Computed values

Na solute atom at the Σ3 (111) symmetric tilt grain boundary about [1-10] in fcc Cu (one segregated atom for every 0.66 nm² of boundary) was studied in r2SCAN (remark: only its sign was checked against measurements), where its Rice-Wang change in the work of separation per solute atom (negative if embrittling) (solute at its most stable site on either fracture surface) equals -2.59 eV and its change in the work of separation per area (solute at its most stable site on either fracture surface) equals -0.62 J/m².
Se at the bcc Mo Σ9 (114)[1-10] symmetric tilt GB (one segregated atom for every 0.84 nm² of boundary) was studied in PBEsol (remark: only its sign in r2SCAN was checked against measurements), where its Rice-Wang change in the work of separation per solute atom (negative if embrittling) (solute left where the cleavage finds it) equals -2.39 eV.